GaAs, V_Ga–O_As pair, charge -2, atom: As with 3 Ga at 2.41 to 2.42 Å, 2.2 Å from the defect | r2SCAN ΔSCF (remark: such values missed their lab check; one k-point can split like atoms by about 0.3 eV) | change in arsenic 3d binding energy from its perfect-crystal value: -1.16 eV | As 3d initial-state CLS vs. defect-free bulk: -1.16 eV | final-state term of the As 3d CLS (referenced to the defect-free bulk): 0.00 eV
CuAu-I ordered InGaAs2 (P-4m2), vacancy of As next to a vacancy of Ga, In and Ga in alternate (001) planes (the real alloy is mostly random), charge -2, atom: As with 1 Ga at 2.42 Å and 2 In at 2.59 Å, 2.3 Å from the defect | PBEsol ΔSCF on r2SCAN geometries (remark: such values missed their lab check; one k-point can split like atoms by about 0.3 eV) | change in arsenic 3d binding energy from its perfect-crystal value: -0.99 eV